Pt (platinum) [Fm3̄m], In on Pt's site at the 1/2⟨110⟩ edge dislocation, Burgers vector 1/2⟨110⟩, line along ⟨112⟩, glide plane (111), one defect per 9.6 Å of line by DFT-PBEsol => nearest-neighbor distance of In in the bulk 2.78 angstrom, q_Löwdin(In), bulk -0.67 e